Calculated properties

transition-state theory on rev-vdW-DF2//r²SCAN+rVV10 predicts that the reaction Mo(NtBu)2(NMe2)2 → Mo(NtBu)2(NMe2)* + NMe2* (Mo(NtBu)2(NMe2)2 = bis(tert-butylimido)bis(dimethylamido)molybdenum) at a full inhibitor layer of ethanol (bound by EtOH → C2H5O* + ½ H2; 6.7 per nm²), less one molecule per cell, on W (110), bare (cell footprint 1.48 nm², gas pressure set to 10 Pa) (remark: not checked against measurements; a product has no bond to the surface, and might desorb; its electronic state is in doubt; the reference layer relaxed to a lower form; with estimated vibrations) has a log10 of the reverse rate constant in s⁻¹ at 250 °C of -1.4.